Relaxed structures from a DFT study of S on O's site next to Sr on Hf's site in HfO2 (P21/c)

They can include metastable forms and reference structures, such as a clean host or a free molecule. Learned potentials proposed many of the starting structures, and made any amorphous part.

A periodic cell (Hf47O95SSr, charge +2), relaxed in r2SCAN:
144
Lattice="-4.2421 10.3633 -5.2226 4.2421 10.3633 5.2226 11.0983 -5.1817 -5.2226" pbc="T T T"
Hf 7.716 7.59 -8.945
O 6.205 6.463 -7.999
O 6.438 3.717 -7.905
O 6.698 9.097 -7.691
O 3.382 6.9 -7.015
O 8.445 1.888 -6.888
O 8.583 7.006 -6.888
Hf 5.13 7.925 -6.715
Hf -0.008 8 -6.74
Sr 7.577 4.933 -6.457
Hf 7.299 0.198 -6.307
Hf 2.191 5.394 -6.325
Hf 2.21 10.574 -6.34
Hf 7.292 10.606 -6.315
O 9.063 -0.824 -6.062
O 3.902 9.486 -6.06
O 9.103 9.64 -6.134
O 3.875 4.294 -6.029
O -1.25 9.416 -5.906
O 5.716 1.264 -5.365
O 5.706 11.745 -5.352
O 10.866 -3.845 -5.349
O 10.904 1.265 -5.335
O 10.93 6.438 -5.345
O 0.626 6.518 -5.339
S 8.518 7.536 -5.326
O 0.612 11.683 -5.344
O 10.864 11.727 -5.314
O 5.7 6.565 -5.199
O 6.098 3.708 -5.093
O 1.123 9.037 -5.127
O 6.16 9.134 -5.084
O 8.344 6.141 -4.486
O 8.037 0.843 -4.397
O 2.917 6.021 -4.407
O 2.917 11.236 -4.445
O -2.176 11.268 -4.36
O 8.051 11.255 -4.436
Hf 4.669 4.957 -4.157
Hf 9.746 -0.232 -4.122
Hf -0.453 10.171 -4.124
Hf 4.612 10.172 -4.147
Hf 9.769 10.181 -4.144
Hf 9.749 15.324 -4.119
Hf 10.006 4.964 -3.953
Hf 12.021 2.31 -3.7
Hf 6.851 2.358 -3.725
Hf 1.811 7.562 -3.747
Hf 12.038 7.579 -3.68
Hf 6.825 12.744 -3.715
Hf 1.793 12.751 -3.745
Hf 11.952 12.77 -3.688
O 8.606 3.561 -3.597
Hf 6.675 7.644 -3.628
O 8.615 -1.743 -3.422
O 3.467 3.463 -3.394
O 3.492 8.627 -3.42
O 8.518 8.718 -3.366
O -1.57 13.798 -3.389
O 3.494 13.815 -3.446
O 8.434 13.882 -3.416
O -1.79 8.907 -3.078
O 0.189 6.429 -2.753
O 5.309 1.257 -2.739
O 10.403 1.264 -2.739
O 5.231 6.422 -2.653
O 10.469 6.45 -2.669
O 0.211 11.648 -2.728
O 5.256 11.607 -2.72
O 10.467 11.551 -2.731
O 5.301 16.811 -2.723
O 5.79 -1.252 -2.513
O 0.694 3.933 -2.5
O 5.812 3.927 -2.51
O 10.966 3.913 -2.479
O 0.693 9.091 -2.543
O 5.743 9.091 -2.469
O 10.89 9.068 -2.505
O 5.764 14.29 -2.502
O 0.793 14.355 -2.517
O 7.623 6.849 -1.897
O 2.524 1.685 -1.799
O 7.623 1.762 -1.823
O 12.702 1.76 -1.818
O 2.445 6.918 -1.783
O 12.752 6.928 -1.786
O 7.577 12.021 -1.84
O 2.489 12.1 -1.804
O 2.523 17.274 -1.809
Hf -0.749 7.78 -1.619
Hf -0.656 13.243 -1.554
Hf -0.871 2.804 -1.52
Hf 4.238 2.794 -1.539
Hf 9.327 2.812 -1.526
Hf 4.18 7.958 -1.474
Hf 9.311 7.995 -1.508
Hf 9.235 13.132 -1.531
Hf 4.227 13.17 -1.529
Hf 1.319 0.215 -1.063
Hf 1.382 5.333 -1.075
Hf 6.43 5.394 -1.095
Hf 1.366 10.576 -1.123
Hf 6.403 10.569 -1.068
Hf 1.362 15.827 -1.062
Hf 11.581 5.425 -1.024
O 3.07 4.291 -0.782
O 8.166 4.328 -0.848
O 13.282 4.326 -0.803
O 8.102 9.432 -0.768
O 3.023 9.478 -0.791
O 3.048 14.689 -0.806
O 4.852 6.508 -0.08
O 9.968 6.535 -0.1
O 4.843 11.686 -0.107
O 0.011 8.99 -0.006
O 0.254 3.826 0.121
O 5.378 3.84 0.099
O 10.451 3.871 0.091
O 5.334 9.019 0.128
O 10.478 9.031 0.1
O 0.296 14.231 0.114
O 5.359 14.19 0.103
O 0.264 19.406 0.103
O 2.086 6.006 0.835
O 7.188 6.08 0.784
O 12.284 6.069 0.818
O 2.04 11.181 0.836
O 7.183 11.247 0.786
O 2.123 16.486 0.851
Hf 3.822 4.96 1.107
Hf 8.898 4.985 1.079
Hf 8.894 10.143 1.079
Hf 3.791 10.152 1.112
Hf 3.811 15.305 1.053
Hf 6.003 7.564 1.534
Hf 11.117 7.574 1.54
Hf 6.016 12.731 1.531
O 2.592 8.628 1.779
O 2.637 13.815 1.786
O 7.69 8.687 1.854
O 4.432 6.456 2.526
O 4.435 11.63 2.505
O 4.904 9.12 2.731
Hf 3.35 7.999 3.699

A periodic cell (Hf47O95SSr), relaxed in r2SCAN:
144
Lattice="-4.2421 10.3633 -5.2226 4.2421 10.3633 5.2226 11.0983 -5.1817 -5.2226" pbc="T T T"
Hf 7.698 7.642 -8.986
O 6.171 6.553 -8.067
O 6.513 3.769 -7.885
O 6.63 9.208 -7.775
O 8.438 1.802 -6.97
O 3.363 6.918 -7.019
Hf 5.032 2.79 -6.751
Hf -0.004 8.006 -6.747
Hf 5.1 7.974 -6.739
Hf 7.299 0.213 -6.313
Sr 7.305 5.261 -6.343
Hf 2.187 5.4 -6.313
Hf 2.193 10.566 -6.319
Hf 7.155 10.692 -6.331
O 9.048 -0.841 -6.06
S 8.287 7.788 -6.104
O 8.869 9.363 -6.13
O 3.914 9.504 -6.053
O 3.892 4.332 -6.049
O 9.387 4.437 -6.043
O -1.185 9.531 -6.017
O 10.873 -3.834 -5.374
O 5.715 1.279 -5.355
O 10.851 1.318 -5.326
O 0.602 6.523 -5.34
O 10.971 6.519 -5.31
O 0.62 11.69 -5.328
O 10.824 11.684 -5.325
O 5.675 11.752 -5.333
O 5.579 6.619 -5.218
O 6.07 3.716 -5.062
O 1.117 9.02 -5.121
O 6.204 9.131 -5.109
O 8.05 11.241 -4.462
O 7.999 0.828 -4.391
O 2.878 6.003 -4.387
O 2.916 11.179 -4.4
O -2.22 11.225 -4.27
Hf 9.73 -0.191 -4.147
Hf 4.654 4.981 -4.131
Hf 9.768 4.96 -4.1
O 8.017 5.898 -4.059
Hf -0.466 10.133 -4.131
Hf 4.644 10.117 -4.116
Hf 9.774 10.178 -4.085
Hf 9.755 15.324 -4.149
Hf 1.83 12.726 -3.756
Hf 6.835 2.363 -3.699
Hf 12.009 2.366 -3.696
Hf 1.761 7.548 -3.705
Hf 6.883 7.529 -3.707
Hf 12.013 7.541 -3.681
Hf 6.839 12.75 -3.705
Hf 11.97 12.754 -3.691
O 8.625 3.364 -3.487
O 3.533 13.767 -3.478
O 8.58 -1.719 -3.442
O 3.467 3.459 -3.398
O -1.63 8.614 -3.429
O 3.485 8.606 -3.425
O 8.596 8.677 -3.412
O 8.481 13.866 -3.43
O -1.562 13.746 -3.348
O 5.279 1.251 -2.723
O 10.373 1.307 -2.719
O 0.2 6.428 -2.726
O 5.286 6.424 -2.671
O 10.441 6.457 -2.706
O 0.222 11.608 -2.725
O 5.27 11.603 -2.719
O 10.392 11.564 -2.712
O 5.292 16.809 -2.72
O 5.796 -1.25 -2.511
O 0.685 3.931 -2.501
O 5.793 3.928 -2.485
O 10.909 3.933 -2.499
O 0.701 9.103 -2.523
O 5.789 9.097 -2.503
O 10.93 9.102 -2.518
O 5.772 14.292 -2.497
O 0.809 14.351 -2.54
O 2.49 1.737 -1.76
O 12.738 1.691 -1.787
O 7.569 1.763 -1.759
O 2.494 6.92 -1.775
O 12.743 6.909 -1.799
O 2.452 12.135 -1.777
O 7.577 12.071 -1.822
O 2.491 17.33 -1.765
O 7.549 7.012 -1.703
Hf -0.502 13.126 -1.572
Hf -0.887 2.81 -1.545
Hf 4.228 2.806 -1.52
Hf 9.289 2.848 -1.543
Hf -0.857 7.984 -1.512
Hf 4.248 7.962 -1.522
Hf 9.323 7.992 -1.518
Hf 4.22 13.157 -1.519
Hf 1.32 0.216 -1.081
Hf 1.335 5.404 -1.094
Hf 6.432 5.415 -1.094
Hf 11.541 5.402 -1.086
Hf 1.375 10.5 -1.053
Hf 6.424 10.56 -1.091
Hf 1.371 15.819 -1.07
O 8.172 4.383 -0.853
O 3.04 4.305 -0.783
O 13.273 4.316 -0.821
O 3.121 9.524 -0.83
O 8.171 9.528 -0.819
O 3.066 14.709 -0.838
O 4.847 6.504 -0.081
O 9.965 6.517 -0.109
O 4.868 11.693 -0.112
O 0.245 3.847 0.091
O 5.364 3.837 0.102
O 10.456 3.865 0.099
O 0.428 8.974 0.133
O 5.386 9.007 0.114
O 10.472 9.012 0.093
O 0.216 14.24 0.077
O 5.351 14.196 0.109
O 0.262 19.391 0.075
O 2.054 6.002 0.835
O 12.281 6.054 0.799
O 2.109 11.2 0.848
O 7.168 11.222 0.82
O 2.051 16.383 0.841
O 7.15 6.009 0.857
Hf 3.793 4.96 1.088
Hf 8.905 4.985 1.087
Hf 3.821 10.142 1.101
Hf 8.898 10.149 1.073
Hf 3.805 15.331 1.084
Hf 6.008 7.555 1.526
Hf 11.121 7.562 1.52
Hf 6.013 12.74 1.531
O 2.657 8.601 1.8
O 7.733 8.625 1.794
O 2.63 13.806 1.772
O 4.432 6.439 2.521
O 4.445 11.62 2.496
O 4.945 9.12 2.726
Hf 3.358 7.989 3.697

A periodic cell (Hf47O95SSr, charge -2), relaxed in r2SCAN:
144
Lattice="-4.2421 10.3633 -5.2226 4.2421 10.3633 5.2226 11.0983 -5.1817 -5.2226" pbc="T T T"
Sr 7.759 7.656 -8.953
O 5.999 6.274 -7.814
O 6.656 3.836 -7.718
O 6.482 9.3 -7.681
O 8.458 1.742 -6.981
O 3.322 6.949 -6.984
Hf 5.034 2.765 -6.756
Hf 0.022 7.987 -6.755
Hf 5.127 7.967 -6.74
Hf 7.275 0.205 -6.315
Hf 2.201 5.4 -6.31
Hf 2.197 10.565 -6.295
Hf 7.332 10.607 -6.322
Hf 7.107 5.221 -6.231
S 8.2 7.341 -6.236
O 8.983 4.371 -6.056
O -1.133 9.496 -6.102
O 9.235 9.779 -6.123
O 8.928 -0.895 -6.049
O 3.917 4.327 -6.034
O 3.901 9.495 -6.042
O 10.744 -3.928 -5.45
O 5.696 1.32 -5.329
O 10.827 1.399 -5.329
O 0.625 6.519 -5.327
O 10.915 6.539 -5.306
O 0.621 11.705 -5.316
O 5.739 11.703 -5.348
O 10.897 11.741 -5.305
O 5.613 6.481 -5.249
O 6.144 3.773 -5.082
O 1.147 9.013 -5.116
O 6.184 9.053 -5.083
O 7.97 0.812 -4.377
O 2.881 5.999 -4.356
O -2.171 11.001 -4.411
O 2.921 11.215 -4.396
O 8.02 11.202 -4.37
Hf 9.731 -0.19 -4.143
Hf 4.62 4.974 -4.079
Hf 9.693 4.981 -4.12
O 7.81 5.714 -4.07
Hf -0.449 10.143 -4.147
Hf 4.654 10.131 -4.138
Hf 9.774 10.177 -4.148
Hf 9.769 15.345 -4.139
Hf 6.912 7.526 -3.752
Hf 6.854 2.351 -3.668
Hf 11.971 2.408 -3.716
Hf 11.99 7.548 -3.685
Hf 1.751 7.561 -3.677
Hf 6.851 12.743 -3.716
Hf 11.994 12.74 -3.687
Hf 1.772 12.754 -3.707
O 8.61 -1.789 -3.459
O 8.643 3.326 -3.481
O 8.62 8.624 -3.463
O 3.537 13.777 -3.471
O 3.483 3.418 -3.408
O -1.586 8.566 -3.441
O 3.483 8.619 -3.431
O -1.3 13.816 -3.356
O 8.586 13.792 -3.439
O 5.283 1.244 -2.702
O 10.415 1.336 -2.746
O 0.183 6.435 -2.702
O 5.273 6.437 -2.687
O 10.369 6.456 -2.735
O 0.211 11.635 -2.687
O 5.292 11.612 -2.735
O 10.393 11.608 -2.719
O 5.295 16.785 -2.733
O 5.805 -1.251 -2.513
O 0.706 3.926 -2.536
O 5.782 3.918 -2.486
O 10.881 3.973 -2.525
O 0.686 9.112 -2.486
O 5.793 9.103 -2.505
O 10.901 9.109 -2.514
O 5.809 14.294 -2.51
O 0.922 14.37 -2.474
O 7.59 1.748 -1.764
O 2.471 1.754 -1.751
O 12.677 1.815 -1.782
O 2.488 6.948 -1.767
O 12.687 6.918 -1.8
O 2.506 12.117 -1.782
O 7.56 12.106 -1.787
O 2.523 17.307 -1.8
O 7.566 7.006 -1.747
Hf -0.902 2.812 -1.527
Hf 4.207 2.812 -1.495
Hf 9.343 2.797 -1.544
Hf -0.914 8.018 -1.513
Hf 4.233 7.989 -1.527
Hf 9.325 7.999 -1.529
Hf 4.236 13.173 -1.531
Hf -0.659 13.298 -1.493
Hf 1.331 0.203 -1.057
Hf 1.295 5.406 -1.084
Hf 6.454 5.417 -1.115
Hf 11.538 5.4 -1.095
Hf 1.335 10.581 -1.072
Hf 6.42 10.562 -1.097
Hf 1.386 15.822 -1.065
O 8.189 4.364 -0.875
O 3.044 4.345 -0.808
O 13.243 4.313 -0.832
O 3.073 9.524 -0.822
O 8.177 9.552 -0.846
O 3.111 14.721 -0.82
O 4.892 6.548 -0.107
O 9.964 6.52 -0.122
O 4.867 11.699 -0.128
O 0.109 4.008 -0.05
O 10.464 3.84 0.094
O 5.379 3.861 0.097
O 5.375 9.038 0.113
O 10.446 9.015 0.106
O 0.22 9.064 0.102
O 0.325 14.247 0.134
O 5.384 14.193 0.1
O 0.233 19.38 0.115
O 2.031 6.023 0.847
O 7.164 6.015 0.824
O 12.246 6.006 0.824
O 2.086 11.221 0.834
O 7.156 11.199 0.832
O 2.091 16.397 0.85
Hf 3.821 5.009 1.089
Hf 8.903 4.971 1.069
Hf 8.894 10.149 1.086
Hf 3.801 10.154 1.094
Hf 3.817 15.321 1.094
Hf 6.014 7.566 1.519
Hf 11.123 7.554 1.522
Hf 5.995 12.73 1.527
O 2.627 8.634 1.78
O 7.757 8.6 1.753
O 2.628 13.807 1.785
O 4.434 6.468 2.517
O 4.439 11.628 2.469
O 4.931 9.108 2.725
Hf 3.345 8.002 3.705
